CsAlSe2 [Immm], at 8 GPa; hybrid DFT (HSE06); calculated minimum direct band gap: 3.855 eV; 50th-percentile optical transition energy: 7.612 eV
HfSnS2Te2 [P-3m1], (0001)-plane biaxial strain: -2%; HSE06+D3(BJ); electronic DOS in a window of about ±0.2 eV centered on the Fermi energy: 0.148 states/eV per atom
YScFe2CGe2 [Cm]; mBEEF; electronic DOS in a window of about ±0.2 eV centered on the Fermi energy: 0.517 states/eV per atom
LaZn2In [Fm-3m]; DFT (r2SCAN); E_f: -0.39 eV atom⁻¹
Hf3S5Te [P3m1]; hybrid DFT (HSE06); electronic DOS in a window of about ±0.2 eV centered on the Fermi energy: 0.148 states/eV per atom
CoCu4Al5 [C2/m]; DFT (r2SCAN); θ_D from elastic constants: 520.6 K
Pd3Zn8 [C2/m]; hybrid DFT (HSE06); V/N: 14.3 Å3/atom
Y2SbO2 [I4/mmm]; BEEF-vdW; calculated band gap E_g: 0.00 eV
Ti2Ta2CoAl7 [Imm2]; DFT (PBEsol); electronic DOS in a window of about ±0.4 eV centered on the Fermi energy: 0.592 states/eV per atom; spin polarisation of the electronic states near the Fermi level: -2.09 %; largest on-site spin moment: 0.464 Bohr magnetons
La3RuGa [Fmmm], strained +3% in shear between [001] and [100]; DFT (r2SCAN); calculated band gap E_g: 0.00 eV
Mg [I4/mmm]; DFT (PBEsol); elastic stiffness c44: 31.39 GPa
CsMg2Cu2As3 [Pmmm]; SevenNet-l3i5 (machine-learned potential); bulk modulus: 31 GPa